Simulation summary

According to revPBE, Ba2LuRuO6 (Fm-3m) (remark: not the ground state; doubtful: so small a gap may close between the k-points) has a calculated energy gap of 0.0 eV.
According to LDA, α-Ta2C (P-3m1) (at 10 GPa) has a calculated energy gap of 0.0 eV. In experiments on Ta2C (P-3m1) at ambient pressure, the band gap is 0 eV (a metal, no gap).
At the WC level, KAgO (F$\bar{4}$3m) shows a calculated energy gap of 0.0 eV.
At the PBE level, Li$_{3}$Ge$_{2}$ (P4/mbm) shows a calculated energy gap of 0.0 eV.
According to PBEsol, YScInN3 (P3m1) has a calculated energy gap of 0.9 eV.
According to r2SCAN+rVV10, HfZr$_{2}$SiO$_{8}$ (Amm2) (cell parameters taken from HfZr$_{2}$GeO$_{8}$) has a calculated energy gap of 3.9 eV.
At the HSE06@PBE level, pyrite-type ruthenium disulfide (-4.5% [111] uniaxial strain, lateral dimensions fixed) shows a calculated energy gap of 1.5 eV. In the lab, unstrained RuS2 (pyrite, Pa-3) shows a band gap of 1.3 eV (indirect, approximate, optical absorption).
According to PBE0+D3(BJ), YInGa$_{6}$N$_{8}$ (C2/m) has a calculated energy gap of 1.6 eV.